Simulation summary

chalcopyrite ZnSnAs2, iron at the tin position, sublattice concentration 1/10 by r²SCAN -> a-axis lattice constant 5.834 Å, lattice parameter c 11.69 Å, mean dopant–neighbour distance over the 4 closest atoms 2.422 Å, change in cell volume per atom -1.555 %